First-principles data

Crystal & Case & Theory & Remark & Mean absolute ¹¹⁵In quadrupolar coupling constant C_Q over all sites [MHz] & ¹¹⁵In QCC C_Q (mean magnitude over the 16 atoms with an oxygen coordination number of 5) [MHz] & ¹¹⁵In QCC C_Q (mean magnitude over the 8 atoms with an oxygen coordination number of 6) [MHz] \\
\hline
a-InGaZnO$_{4}$ (low density, 5.53 g/cc) & 24 In atoms, pristine, quenched model 4 & r²SCAN & such values missed their lab check, which had only other elements; a learned potential made the glass & 226 & 234 & 211 \\